Task: estimate the r²SCAN-L result for CuNb2S5O (P1) (+4.5% uniaxial strain along [010]).
Answer: density of states within about 0.2 eV of the Fermi level 0.322 states/eV per atom

Q: What does DFT-HSE06 give for Zr₂TaSiC₄ (P3m1) (-1.5% biaxial strain in the (11-20) plane)?
A: The density of states within about 0.2 eV of the Fermi level is 0.363 states/eV per atom, the energy relative to the unstrained cell is 5.627 meV/atom and the mean in-plane stress, positive in tension is -4.192 GPa.

Q: What does AM05+U give for TiO (P6̄2m) (-2.4% biaxial strain in the (10-10) plane, other dimensions held)?
A: The density of states within about 0.2 eV of the Fermi level is 0.105 states/eV per atom, the energy relative to the unstrained cell is 22.32 meV/atom and the mean in-plane stress, positive in tension is -14.21 GPa.

Task: estimate the N12 result for LuAuGe (P63mc) (+2% uniaxial strain along [1-100]).
Answer: density of states within about 0.2 eV of the Fermi level 0.177 states/eV per atom

Q: What does N12 give for Pb₅Sb₂OTe (P4/mmm)?
A: The density of states within about 0.2 eV of the Fermi level is 0.179 states/eV per atom, the shear modulus (Hill average) is 20.15 GPa, the Young's modulus (Hill average) is 52.91 GPa, the elastic constant C11 is 88.89 GPa, the elastic constant C12 is 29.92 GPa and the elastic constant C13 is 19.92 GPa.

Task: estimate the DFT-HSE06 result for Ti3Ru4Cu (Pmmm).
Answer: density of states within about 0.2 eV of the Fermi level 0.433 states/eV per atom

Q: What does DFT-PBEsol give for ZrRuAl (P-62m)?
A: The density of states within about 0.2 eV of the Fermi level is 0.751 states/eV per atom, the shear modulus (Hill average) is 56.87 GPa, the Young's modulus (Hill average) is 152.9 GPa, the elastic constant C11 is 239.6 GPa, the elastic constant C12 is 146.1 GPa and the elastic constant C13 is 126.8 GPa.

Task: estimate the DFT-r2SCAN result for PtPdIn (C2/m) (+1.8% shear strain between [010] and [001]).
Answer: density of states within about 0.2 eV of the Fermi level 0.304 states/eV per atom, energy relative to the unstrained cell 1.053 meV/atom and shear stress 1.137 GPa

Task: estimate the DFT (LDA) result for PdAuZn (Cm) (-2.25% biaxial strain in the (001) plane).
Answer: density of states within about 0.2 eV of the Fermi level 0.247 states/eV per atom, energy relative to the unstrained cell 11.79 meV/atom and mean in-plane stress, positive in tension -5.970 GPa

Q: What does DFT-r2SCAN give for Ti₂NiAl₃ (P3m1)?
A: The density of states within about 0.2 eV of the Fermi level is 0.664 states/eV per atom.

Task: estimate the DFT (LDA) result for Mg₃Al (Pm3̄m).
Answer: density of states within about 0.2 eV of the Fermi level 0.402 states/eV per atom

Task: estimate the DFT-r2SCAN result for Mo₃S₃Se₂Te (P3m1).
Answer: density of states within about 0.2 eV of the Fermi level 0.392 states/eV per atom